Calculated properties

We ran RPBE//rev-vdW-DF2 on cyclo-C(CHCH<sub>3</sub>)CHCHCHCH/NiSi(111) (Ni/Si termination) (remark: the same calculation in rev-vdW-DF2 missed its lab check on binding energies) and found that its harmonic free energy of adsorption at 10 Pa (200 °C) is 0.52 eV, its harmonic free energy of adsorption at 10 Pa (300 °C) is 0.82 eV and its harmonic free energy of adsorption at 10 Pa (400 °C) is 1.11 eV.
We ran RPBE ΔSCF on r2SCAN+rVV10 geometries on a Si atom (in C3H9Si; bonded to 3 C, and to 3 Mo of the surface) of reacted SiMe3Cl (split into C3H9Si (on Mo) and Cl (on Mo)) on bare Mo(110) (coverage 0.89 per nm²) (remark: its lab check passed, but had no case like this; other products may be lower) and found that its core-level Si 2p3/2 binding energy (from the Fermi level, calibrated to one measured line) is 99.85 eV.
When pentakis(dimethylamido)tantalum adsorbed on SiOCH, modeled as methylated amorphous SiO<sub>2</sub> with 2.8 Si-CH<sub>3</sub> and 1.4 OH per nm² (1.45 nm² of surface per supercell) is calculated with r2SCAN+rVV10 (remark: one patch of a glass that a learned potential made; the slab may have a lower form), the shortest distance from the molecule's N to the surface's H is 1.73 Å and the net Bader charge of the adsorbed molecule is 0.07 e.
We ran rev-vdW-DF2 on the band of the wag of NH2 bonded to Hf and Si (one mode per cell) at the reacting site after the step N-H* + Hf(NEtMe)4 → N-Hf(NEtMe)3* + HNEtMe on β-Si<sub>3</sub>N<sub>4</sub>(0001) with NH<sub>2</sub> and NH coverages of 6.0 and 6.0 nm⁻² (computational cell 1.5 nm² in area) (remark: not checked against measurements; the product may have lower forms) and found that its infrared intensity (per cell, field normal to the surface) is 25 km/mol.
We ran DLPNO-CCSD(T)/CBS//B3LYP-D4 plus ωB97M-V/SMD solvation on the breaking of the silicon-silicon bond in SiH<sub>2</sub>(OH)-Si(OH)<sub>3</sub> (a molecular model of silicon) by liquid water (pure water, 3 explicit water molecules added, associative alternative to the lowest pathway identified) (remark: this method missed its lab check) and found that its Gibbs energy barrier at 25 °C (largest rise from the reactants or any minimum reached first) is 137.0 kJ/mol.
When Si<sub>3</sub>N<sub>4</sub>/Si(111) interface with a nearby nitrogen vacancy (a-Si<sub>3</sub>N<sub>4</sub> side, 3.6 Å from interface 2, site with 3 Si nearest neighbors) is calculated with TASK (remark: one site in one model; one charge is only metastable; the glass itself may hold the carrier; includes a wider rearrangement of the stack; the carrier is trapped on other atoms nearby; its rebonding leaves an atom further out short of a bond; not converged with the cell's size; the same calculation in HSE06 missed its lab check), the transition level above valence band of Si (+1/0) is 1.28 eV.
We ran r2SCAN on aluminum oxide (space group R-3c, rhombohedral) (corundum lattice, sheared along [01-1-1] on the (01-12) plane, remaining stresses kept at zero) and found that its strain normal to the plane (at 21% shear strain) is 1.6 %, its strain normal to the plane (at 24.5% shear strain) is 2.8 % and its strain normal to the plane (at 28% shear strain) is 6.2 %.
We ran LAK on r2SCAN geometries on an O atom (bonded to 3 In and 1 Zn; 2.74 Å from the defect) at interstitial H (charge -1; as H on metal; nearest metals In at 1.9 Å, Zn at 1.9 Å, Zn at 2.4 Å, In at 2.5 Å and Ga at 3.2 Å) in amorphous In-Ga-Zn oxide (In:Ga:Zn = 5:1:6) (remark: such values missed their lab check; a learned potential made the glass; usually not the lowest form at this charge) and found that its quadrupole coupling C_Q of ¹⁷O is 2.49 MHz.